First-principles data

InAl2BiSb2 (space group I-4m2)
functional: r2SCAN+rVV10, quasi-harmonic to first order
direction-averaged linear expansion coefficient αL(300 K) computed with the r2SCAN functional: 4.8 ppm/K
linear thermal expansivity α averaged from 300 K to 1000 K using the r2SCAN meta-GGA: 5.3 ppm/K
average Grüneisen parameter at 300 K (r2SCAN): 0.58
thermal pressure coefficient αK_T at 300 K calculated with r²SCAN: 0.71 MPa/K